DFT results

reaction Ta(N(CH3)2)4(NH2)* → Ta(HN(CH3)2)(N(CH3)2)3(NH)* on N-terminated ε-TaN(10-11)
functional: r2SCAN+rVV10//rev-vdW-DF2
remark: this method puts whole depositions too far uphill
ΔEr (each adsorbed species calculated separately): -0.44 eV

Ru(PF3)3* dissociation into Ru(PF3)2* and PF3* on Ru(0001)
functional: RPBE//rev-vdW-DF2
remark: this method puts whole depositions too far uphill
ΔEr (each adsorbed species calculated separately): 0.03 eV

amorphous WO3, OH coverage 4.1 nm⁻² (native WOx model), reaction C3H9OSi* + H* → C3H10OSi at a full inhibitor layer of (dimethylamino)trimethylsilane (bound by SiMe3(NMe2) + H* → SiC3H9* + C2H7N; 2.7 per nm²), surface cell area 1.46 nm²
functional: r2SCAN+rVV10
remark: this method missed its lab check on layers' densities and losses; one patch of a glass that a learned potential made
reaction energy including product desorption: 2.82 eV

the reaction MoO(NH2)Cl* → MoO(HCl)(NH)* on Mo/N-terminated β-Mo2N(001)
functional: rev-vdW-DF2
remark: this method puts whole depositions too far uphill
ΔEr (each adsorbed species calculated separately): 1.85 eV